PBE predicts that GaAlNP (space group P3m1) (remark: doubtful) has a C44 of 50.36 GPa, a Poisson's ratio from the Hill-averaged bulk and shear moduli of 0.278, a calculated Vickers hardness (empirical relation) of 7.950 GPa, a longitudinal sound velocity vl (polycrystalline) of 6.812 km/s, an isotropic aggregate VS of 3.776 km/s and a θD from elastic constants of 497.7 K.
PET-OMAD-S (machine-learned potential) gives MoSi3C4 (space group P3m1) a C44 of 82.28 GPa.
PET-MAD-S 1.6+D3(BJ) (machine-learned potential) gives tetragonal Al1 In1 Sb2 (space group P4̄m2, No. 115) a C44 of 29.98 GPa, a Poisson's ratio from the Hill-averaged bulk and shear moduli of 0.298, a longitudinal sound velocity vl (polycrystalline) of 3.918 km/s, an isotropic aggregate VS of 2.101 km/s and a θD from elastic constants of 220.9 K.
PBEsol predicts that trigonal Cd1 O2 Zn1 (space group P3m1, No. 156) (remark: doubtful) has a C44 of 18.00 GPa, a Poisson's ratio from the Hill-averaged bulk and shear moduli of 0.403, a longitudinal sound velocity vl (polycrystalline) of 4.863 km/s, an isotropic aggregate VS of 1.961 km/s and a θD from elastic constants of 275.6 K.
PET-OMat-S (machine-learned potential) predicts that rhombohedral Au1 Co1 Si4 (space group R3̄m, No. 166) has a C44 of 14.27 GPa.
PET-OMAD-S (machine-learned potential) gives trigonal As1 In8 P3 Sb4 (space group P3m1, No. 156) a C44 of 18.17 GPa, a maximum zone-centre phonon frequency ω_max of the modelled cell of 296.0 1/cm and a ΔH_mix relative to In₂PSb (P3m1) and In₂AsSb (P3m1) of -0.259 meV/atom.
r2SCAN+D3(BJ) gives tetragonal C1 Ge1 Si2 (space group I4̄2d, No. 122) a C44 of 136.2 GPa, a Poisson's ratio from the Hill-averaged bulk and shear moduli of 0.192, a calculated Vickers hardness (empirical relation) of 16.43 GPa, a longitudinal sound velocity vl (polycrystalline) of 8.494 km/s, an isotropic aggregate VS of 5.245 km/s and a θD from elastic constants of 701.9 K.
PBEsol predicts that trigonal Hg2 S1 Se1 (space group P3m1, No. 156) (remark: doubtful) has a C44 of 12.10 GPa, a Poisson's ratio from the Hill-averaged bulk and shear moduli of 0.382, a longitudinal sound velocity vl (polycrystalline) of 3.067 km/s, an isotropic aggregate VS of 1.342 km/s and a θD from elastic constants of 149.9 K.
PET-OMAD-S+D3(BJ) (machine-learned potential) gives rhombohedral Bi1 S1 Sb1 Te2 (space group R3m, No. 160) a C44 of 34.47 GPa and a Poisson's ratio from the Hill-averaged bulk and shear moduli of 0.293.
PBE gives hexagonal N2 Nb1 Ta1 (space group P6̄m2, No. 187) a C44 of 224.7 GPa.
PET-OMAD-S (machine-learned potential) gives tetragonal In1 Sn3 (space group I4/mmm, No. 139) a C44 of 18.37 GPa, a maximum zone-centre phonon frequency ω_max of the modelled cell of 112.1 1/cm, a Poisson's ratio from the Hill-averaged bulk and shear moduli of 0.427, a longitudinal sound velocity vl (polycrystalline) of 2.866 km/s, an isotropic aggregate VS of 1.020 km/s and a θD from elastic constants of 116.4 K.
SevenNet-l3i5 (machine-learned potential) predicts that beta-germanium nitride has a C44 of 62.02 GPa.
PBEsol predicts that trigonal As3 Ga2 In4 P3 (space group P3m1, No. 156) (remark: doubtful) has a C44 of 28.43 GPa, a Poisson's ratio from the Hill-averaged bulk and shear moduli of 0.301 and a calculated Vickers hardness (empirical relation) of 4.234 GPa.
PET-OMAD-S (machine-learned potential) predicts that YSc2In2N5 (space group R-3m) has a C44 of 100.4 GPa and a Poisson's ratio from the Hill-averaged bulk and shear moduli of 0.243.
SevenNet-0+D3(BJ) (machine-learned potential) gives Cu4InGa3O8 (space group P-3m1) a C44 of 12.88 GPa.
SevenNet-l3i5 (machine-learned potential) gives trigonal Al1 As1 B2 P2 (space group P3m1, No. 156) (remark: doubtful: it relaxed to a cell whose proportions differ from the given one's by over 8%) a C44 of 32.36 GPa.
PET-OMat-S (machine-learned potential) gives hexagonal Cr1 Mo3 N4 (space group P6̄m2, No. 187) a C44 of 187.6 GPa, a Poisson's ratio from the Hill-averaged bulk and shear moduli of 0.254, a longitudinal sound velocity vl (polycrystalline) of 8.186 km/s, an isotropic aggregate VS of 4.698 km/s and a θD from elastic constants of 730.7 K.
EAM (force field) predicts that trigonal Ni1 Pd1 (space group P3̄m1, No. 164) has a C44 of 46.23 GPa.
MACE-MPA-0 (machine-learned potential) gives ZnCd5S2Se4 (space group R3) a C44 of 13.39 GPa, a maximum zone-centre phonon frequency ω_max of the modelled cell of 250.5 1/cm, a ΔH_mix relative to Cd₃SSe₂ (R3) and Zn₃SSe₂ (R3) of 1.544 meV/atom, a Poisson's ratio from the Hill-averaged bulk and shear moduli of 0.344, a longitudinal sound velocity vl (polycrystalline) of 3.611 km/s and an isotropic aggregate VS of 1.761 km/s.
PET-OMat-S (machine-learned potential) predicts that rhombohedral Mg1 S5 Zn4 (space group R3m, No. 160) has a C44 of 24.90 GPa and a Poisson's ratio from the Hill-averaged bulk and shear moduli of 0.303.
PET-MAD-S 1.6 (machine-learned potential) predicts that Ti2HfCN2 (space group I4/mmm) has a C44 of 131.8 GPa, a Poisson's ratio from the Hill-averaged bulk and shear moduli of 0.241, a longitudinal sound velocity vl (polycrystalline) of 7.599 km/s, an isotropic aggregate VS of 4.438 km/s and a θD from elastic constants of 666.7 K.
PET-MAD-S 1.6 (machine-learned potential) gives tetragonal Mo1 Si4 W1 (space group P4/nmm, No. 129) a C44 of 188.2 GPa.
GFN1-xTB (tight binding) predicts that rhombohedral Cd1 Ga4 Mg1 O8 (space group R3m, No. 160) has a C44 of 26.76 GPa, a maximum zone-centre phonon frequency ω_max of the modelled cell of 560.1 1/cm, a Poisson's ratio from the Hill-averaged bulk and shear moduli of 0.349, a longitudinal sound velocity vl (polycrystalline) of 5.011 km/s, an isotropic aggregate VS of 2.413 km/s and a θD from elastic constants of 359.3 K.
PET-OMAD-S (machine-learned potential) gives rhombohedral Al2 Ga1 In1 P4 (space group R3m, No. 160) a C44 of 32.72 GPa.